Calculated properties

scalar-relativistic MP2 predicts that an isolated pair of neutral Ni and Ge atoms (lowest electronic state found, relative to the separate atoms) (remark: not checked against measurements; less sure, as one determinant describes the pair poorly) has an interaction energy at a separation of 1 Å of 94.24 eV and an interaction energy at a separation of 2 Å of -2.148 eV. scalar-relativistic MP2 predicts that an isolated neutral V–Ru atom pair (lowest electronic state found, relative to the separated-atom limit) (remark: not checked against measurements; less sure, as one determinant describes the pair poorly; far from CCSD(T), as second order isn't enough) has an interaction energy at a separation of 1.4 Å of 0.150 eV and an interaction energy at a separation of 1.6 Å of -7.820 eV. scalar-relativistic MP2 predicts that an isolated neutral Cr–Bi atom pair (lowest electronic state found, relative to the separated-atom limit) (remark: not checked against measurements) has an interaction energy at a separation of 1 Å of 199.0 eV. scalar-relativistic ωB97M-V predicts that an isolated neutral Hf–Hf atom pair (lowest electronic state found, relative to the separated-atom limit) (remark: not checked against measurements) has an interaction energy at a separation of 0.4 Å of 9853.6 eV, an interaction energy at a separation of 0.45 Å of 6841.8 eV, an interaction energy at a separation of 0.5 Å of 4835.6 eV, an interaction energy at a separation of 0.6 Å of 2475.2 eV, an interaction energy at a separation of 0.7 Å of 1320.1 eV and an interaction energy at a separation of 0.8 Å of 744.4 eV. scalar-relativistic MP2 gives an isolated neutral V–Lu atom pair (lowest electronic state found, relative to the separated-atom limit) (remark: not checked against measurements; less sure, as one determinant describes the pair poorly; far from CCSD(T), as second order isn't enough) an interaction energy at a separation of 1.8 Å of -0.158 eV. scalar-relativistic ωB97M-V gives an isolated pair of neutral Rh and Os atoms (lowest electronic state found, relative to the separate atoms) (remark: not checked against measurements; lacks spin-orbit coupling, which matters here) an interaction energy at a separation of 1.1 Å of 143.3 eV, an interaction energy at a separation of 1.2 Å of 85.44 eV, an interaction energy at a separation of 1.3 Å of 50.08 eV, an interaction energy at a separation of 1.4 Å of 28.56 eV, an interaction energy at a separation of 1.5 Å of 15.61 eV and an interaction energy at a separation of 1.6 Å of 7.984 eV. scalar-relativistic MP2 predicts that an isolated pair of neutral Si and Hg atoms (lowest electronic state found, relative to the separate atoms) (remark: not checked against measurements) has an interaction energy at a separation of 1.8 Å of 3.544 eV, an interaction energy at a separation of 2 Å of 0.946 eV, an interaction energy at a separation of 2.2 Å of -0.138 eV and an interaction energy at a separation of 2.4 Å of -0.480 eV. scalar-relativistic LDA predicts that an isolated neutral K–Ba atom pair (lowest electronic state found, relative to the separated-atom limit) (remark: not checked against measurements) has an interaction energy at a separation of 3.25 Å of 0.203 eV, an interaction energy at a separation of 3.5 Å of -0.063 eV and an interaction energy at a separation of 3.75 Å of -0.248 eV. scalar-relativistic LDA gives an isolated neutral Ru–Pb atom pair (lowest electronic state found, relative to the separated-atom limit) (remark: not checked against measurements) an interaction energy at a separation of 0.9 Å of 467.1 eV and an interaction energy at a separation of 1 Å of 295.4 eV. scalar-relativistic r²SCAN predicts that an isolated pair of neutral K and Pt atoms (lowest electronic state found, relative to the separate atoms) (remark: not checked against measurements) has an interaction energy at a separation of 0.7 Å of 657.6 eV, an interaction energy at a separation of 0.8 Å of 388.4 eV and an interaction energy at a separation of 0.9 Å of 234.0 eV. scalar-relativistic PBE0 predicts that an isolated neutral Na–La atom pair (lowest electronic state found, relative to the separated-atom limit) (remark: not checked against measurements) has an interaction energy at a separation of 0.5 Å of 1142.0 eV, an interaction energy at a separation of 0.6 Å of 672.5 eV, an interaction energy at a separation of 0.7 Å of 408.1 eV, an interaction energy at a separation of 0.8 Å of 249.3 eV, an interaction energy at a separation of 0.9 Å of 157.3 eV and an interaction energy at a separation of 1 Å of 104.1 eV. scalar-relativistic ωB97M-V gives an isolated neutral Mn–Bi atom pair (lowest electronic state found, relative to the separated-atom limit) (remark: not checked against measurements; lacks spin-orbit coupling, which matters here) an interaction energy at a separation of 1.6 Å of 17.26 eV, an interaction energy at a separation of 1.8 Å of 7.170 eV, an interaction energy at a separation of 2 Å of 2.540 eV, an interaction energy at a separation of 2.2 Å of 0.525 eV and an interaction energy at a separation of 2.4 Å of -0.217 eV. scalar-relativistic MP2 gives an isolated neutral Mn–Co atom pair (lowest electronic state found, relative to the separated-atom limit) (remark: not checked against measurements) an interaction energy at a separation of 0.6 Å of 563.7 eV, an interaction energy at a separation of 0.7 Å of 304.8 eV, an interaction energy at a separation of 0.8 Å of 173.3 eV, an interaction energy at a separation of 0.9 Å of 99.65 eV, an interaction energy at a separation of 1 Å of 55.46 eV and an interaction energy at a separation of 2 Å of 0.186 eV. scalar-relativistic MP2 predicts that an isolated neutral Si–Zr atom pair (lowest electronic state found, relative to the separated-atom limit) (remark: not checked against measurements) has an interaction energy at a separation of 0.25 Å of 6368.6 eV, an interaction energy at a separation of 0.3 Å of 4149.0 eV, an interaction energy at a separation of 0.35 Å of 2856.8 eV, an interaction energy at a separation of 0.4 Å of 2058.7 eV, an interaction energy at a separation of 0.45 Å of 1514.8 eV and an interaction energy at a separation of 0.5 Å of 1110.2 eV. scalar-relativistic r²SCAN gives an isolated neutral Cs–Os atom pair (lowest electronic state found, relative to the separated-atom limit) (remark: not checked against measurements; lacks spin-orbit coupling, which matters here) an interaction energy at a separation of 2 Å of 2.297 eV, an interaction energy at a separation of 2.2 Å of 0.305 eV, an interaction energy at a separation of 2.4 Å of -0.804 eV and an interaction energy at a separation of 2.6 Å of -1.364 eV. scalar-relativistic CCSD(T) predicts that an isolated neutral C–Si atom pair (lowest electronic state found, relative to the separated-atom limit) (remark: not checked against measurements) has an interaction energy at a separation of 0.07 Å of 10891.4 eV, an interaction energy at a separation of 0.1 Å of 6466.7 eV, an interaction energy at a separation of 0.125 Å of 4544.0 eV, an interaction energy at a separation of 0.15 Å of 3359.4 eV, an interaction energy at a separation of 0.2 Å of 2040.9 eV and an interaction energy at a separation of 0.25 Å of 1346.3 eV. scalar-relativistic MP2 gives an isolated neutral Y–Te atom pair (lowest electronic state found, relative to the separated-atom limit) (remark: not checked against measurements) an interaction energy at a separation of 1.6 Å of 25.81 eV, an interaction energy at a separation of 1.8 Å of 10.32 eV, an interaction energy at a separation of 2 Å of 2.015 eV, an interaction energy at a separation of 2.2 Å of -1.994 eV and an interaction energy at a separation of 2.4 Å of -3.675 eV. scalar-relativistic LDA gives an isolated neutral Sr–Sr atom pair (lowest electronic state found, relative to the separated-atom limit) (remark: not checked against measurements) an interaction energy at a separation of 0.7 Å of 718.1 eV, an interaction energy at a separation of 0.8 Å of 456.2 eV, an interaction energy at a separation of 0.9 Å of 301.7 eV, an interaction energy at a separation of 1 Å of 203.3 eV, an interaction energy at a separation of 1.1 Å of 139.9 eV and an interaction energy at a separation of 1.2 Å of 97.20 eV. scalar-relativistic PBE0 predicts that an isolated neutral P–Xe atom pair (lowest electronic state found, relative to the separated-atom limit) (remark: not checked against measurements) has an interaction energy at a separation of 0.6 Å of 886.6 eV, an interaction energy at a separation of 0.7 Å of 539.3 eV, an interaction energy at a separation of 0.8 Å of 340.6 eV, an interaction energy at a separation of 0.9 Å of 226.7 eV, an interaction energy at a separation of 1 Å of 156.7 eV and an interaction energy at a separation of 1.1 Å of 109.6 eV. scalar-relativistic MP2 gives an isolated neutral Na–Ge atom pair (lowest electronic state found, relative to the separated-atom limit) (remark: not checked against measurements) an interaction energy at a separation of 0.15 Å of 11674.0 eV, an interaction energy at a separation of 0.2 Å of 6740.3 eV, an interaction energy at a separation of 0.25 Å of 4298.4 eV, an interaction energy at a separation of 0.3 Å of 2816.5 eV, an interaction energy at a separation of 0.35 Å of 1908.8 eV and an interaction energy at a separation of 0.4 Å of 1334.9 eV. scalar-relativistic PBE0 gives an isolated pair of neutral Al and Sn atoms (lowest electronic state found, relative to the separate atoms) (remark: not checked against measurements) an interaction energy at a separation of 0.2 Å of 11472.3 eV, an interaction energy at a separation of 0.25 Å of 7065.2 eV, an interaction energy at a separation of 0.3 Å of 4695.2 eV, an interaction energy at a separation of 0.35 Å of 3272.7 eV, an interaction energy at a separation of 0.45 Å of 1664.2 eV and an interaction energy at a separation of 0.5 Å of 1226.6 eV. scalar-relativistic PBE0 predicts that an isolated neutral K–Ti atom pair (lowest electronic state found, relative to the separated-atom limit) (remark: not checked against measurements) has an interaction energy at a separation of 1.1 Å of 56.95 eV, an interaction energy at a separation of 1.2 Å of 38.91 eV, an interaction energy at a separation of 1.3 Å of 26.75 eV, an interaction energy at a separation of 1.4 Å of 18.33 eV, an interaction energy at a separation of 1.5 Å of 12.49 eV and an interaction energy at a separation of 1.6 Å of 8.473 eV. scalar-relativistic CCSD(T) predicts that an isolated neutral Li–K atom pair (lowest electronic state found, relative to the separated-atom limit) (remark: not checked against measurements) has an interaction energy at a separation of 0.05 Å of 11633.6 eV, an interaction energy at a separation of 0.07 Å of 7421.6 eV, an interaction energy at a separation of 0.1 Å of 4421.2 eV, an interaction energy at a separation of 0.125 Å of 3125.3 eV, an interaction energy at a separation of 0.15 Å of 2327.5 eV and an interaction energy at a separation of 0.2 Å of 1433.1 eV. scalar-relativistic LDA predicts that an isolated neutral P–S atom pair (lowest electronic state found, relative to the separated-atom limit) (remark: not checked against measurements) has an interaction energy at a separation of 0.9 Å of 98.05 eV, an interaction energy at a separation of 1 Å of 64.44 eV, an interaction energy at a separation of 1.1 Å of 39.99 eV, an interaction energy at a separation of 1.2 Å of 22.80 eV, an interaction energy at a separation of 1.3 Å of 11.30 eV and an interaction energy at a separation of 1.4 Å of 3.893 eV.